Simulation summary

## Li2O (space group Pnma), Re substituting for Li (3-fold site), 12.5% Re
DFT-PBEsol results
remark: doubtful
net spin magnetic moment per cell: 0.111 μB
maximum site-projected spin moment: 0.064 μB

## VSn2 (space group P6222)
DFT-PBEsol results
bulk modulus K: 107 GPa

## ZrTi2GeO8 (space group Cmm2), V_{Ti}⁰ (site 1 of 2), supercell size: 48 atoms
HSE12s results
theoretical HOMO-LUMO gap: 0.101 eV
net spin magnetic moment per cell: 2 μB
maximum site-projected spin moment: 0.808 μB

## Cu2Al, thin (001)-oriented layer, ~8 Å thick ({0001} of the parent hexagonal lattice), outermost Al replaced by Sn
DFT-r2SCAN results
near-Fermi-level density of states (DOS, window half-width ≈ 0.2 eV): 0.346 states/eV per atom

## Fe5Co (space group P4/mmm), Cu_{Co}, sublattice concentration 1/4
DFT-r2SCAN results
remark: doubtful: it includes the strain energy of another functional's geometry
substitutional energy: 1.21 eV

## W3Si5Ge (space group C2)
DFT-r2SCAN results
volume per atom: 13.6 Å³ per atom

## CoNiCu3Al5 (space group P4mm)
PBEsol+SOC results
net magnetic moment μ: 0.05 μB per atom

## La6Rh10Pt2Ga3As9 (space group P2), long dopant–dopant distance
DFT-r2SCAN results
remark: doubtful: the cells may differ in a second way, such as a distortion that only some of them made, so their differences needn't come from the stated change
energy of the pair relative to the two isolated defects: -0.478 eV

## Pt6Ni2Al (space group C2/m), (001) surface, 7.7 Å film
N12 results
net magnetic moment μ: 0.00 μB per atom

## Sc2Rh4Zn2B (space group I4/mmm)
MACE-MPA-0 (machine-learned potential) results
second-order elastic constant C44: 11.27 GPa
ν_VRH: 0.399

## Cs2AgAuBr2Cl4 (space group Fmmm)
DFT-r2SCAN results
volume per atom: 31.3 Å³ per atom

## CsCdTlCl6 (space group P312), neutral Cl vacancy, 27-atom cell
DFT-PBEsol results
net spin magnetic moment per cell: 1 μB
maximum site-projected spin moment: 0.266 μB